- a single Rh adatom at a B step (with a triangular microfacet), with Sn in every second site of its edge, of Rh(111): transition-state theory on RPBE with PBEsol's prefactor (remark: the same calculation in r2SCAN+rVV10 missed its lab check on barriers; the adatom is metastable, as it's lower once it enters or rearranges the surface; the added element's arrangement is assumed) edge-diffusion jump rate per path along the base of the step at 25 °C 450 s⁻¹, edge-diffusion jump rate per path along the base of the step at 100 °C 39000 s⁻¹, edge-diffusion jump rate per path along the base of the step at 250 °C 6.2e+06 s⁻¹, edge-diffusion jump rate per path along the base of the step at 400 °C 1e+08 s⁻¹
- fluorinated MgO(111), with 13.1 bridging F per nm², periodic surface cell, 0.92 nm² in area: r2SCAN+rVV10 valence band maximum of the slab's upper half relative to vacuum -8.13 eV, LUMO energy of the top half of the slab with respect to the vacuum level -1.89 eV
- gaseous Al(vinyl)Cl2, name: dichloro(vinyl)aluminium: ωB97M-V//ωB97X-D3(BJ) (remark: not checked against measurements) IP_vert 10.72 eV, adiabatic ionization potential 9.79 eV, adiabatic electron affinity EA_ad 0.75 eV, anion vertical detachment energy 1.84 eV
- BeO [P63mc], inversion domain boundary of the type IDB* on (10-10), under 3% compressive strain along the plane's normal, counting the work against that constant stress: r²SCAN dilatation normal to the fault plane 0.014 angstrom
- HF attack on a Si(OSiH3)(OH)F-OSiH3 cluster representing SiO2 with Si–O bond rupture in aqueous medium, 3 extra explicit H2O, [etchant] = 1 M, associative pathway: ωB97M-V/C-PCM//B3LYP-D4 (remark: this method missed its lab check) Gibbs free energy change from the separated reactants to the product complex at 25 °C 23.3 kJ/mol
- ZrN [Fm-3m], free-standing 0.4 nm thick (111) film, 3 atomic layers, both faces Zr-terminated: PBEsol on rescaled r2SCAN geometries density of states at the Fermi level 0.979 states/(eV atom)
- CH2I + F⁺ + 2e⁻ channel in the electron ionization of gas-phase CH2FI: PBE0-D3(BJ)//ωB97X-D3(BJ) thermochemical onset at 0 K 21.94 eV
- polar orthorhombic (Pca21) ZrO2 with Si on 3.12% of the cation sites and uncompensated vacancies on 1.56% of the O sites, stress-free, one quasi-random Zr31SiO63 cell: r2SCAN+rVV10 mean BEC of Si 4.32 e, mean BEC of Zr 5.30 e, mean BEC of O -2.68 e
- [MoO3(C6H4NO2)(OH)]2- (solvent: water), distorted octahedral, singlet, ligand bound by 1 carboxyl O and 1 ring N; ligand, in any protonation state: picolinate: B3LYP-D4/C-PCM with no outer waters bond distance d(O–H) for the H with the most positive atomic charge 0.967 angstrom, zero-point vibrational energy (ZPVE) 301.4 kJ/mol, coordination number of molybdenum 6
- dissociation step EtC5H5(ad) → EtC5H4(ad) + H(ad) on the Ru(10-11) facet, EtCpH: 1-ethylcyclopentadiene: r2SCAN+rVV10//rev-vdW-DF2 (remark: the same calculation in rev-vdW-DF2 missed its lab check) activation energy (E_a) relative to the adsorbed reactant state 0.35 eV, saddle-point energy with respect to the gaseous reactant -3.00 eV
- gas-phase reaction Al(CH3CH(CH3)O)(CH3)2 + Si(OH)(OSiH3)3 → Al(OSi(OSiH3)3)(CH3)2 + CH3CH(CH3)OH, second reactant: a molecular model of a lone silanol; surface modeled: silica: PBE0-D3(BJ)//ωB97X-D3(BJ) (remark: not checked against measurements; the pair has a much lower bound form, so the molecule may stay on the site instead; the new group bends back onto the metal, which a surface may not allow) ΔH_rxn at 298 K -36.7 kJ/mol
- Si(111), with one Cl on each top Si atom, etch step H(g) → H (on the site's own Si), with the surface's Si-Si (the named bond) parted (the first reaction of H• near the Si-Si back bond of (*Si)2SiCl2; once the site has reacted with 1 Cl2), 1.15 nm² cell: rev-vdW-DF2//r2SCAN+rVV10 (remark: r2SCAN+rVV10 missed its lab check on barriers; an adsorbed atom starts beneath the surface; another bond may react more easily; includes the strain of a crowded layer; semilocal DFT tends to lower or remove radicals' barriers; the path was followed in a higher electronic state) E_a from the adsorbed state 0.12 eV, relative energy of the transition state, with the separated reactants as zero 0.05 eV, largest cumulative energy rise between any state and a later one on the reaction pathway 0.12 eV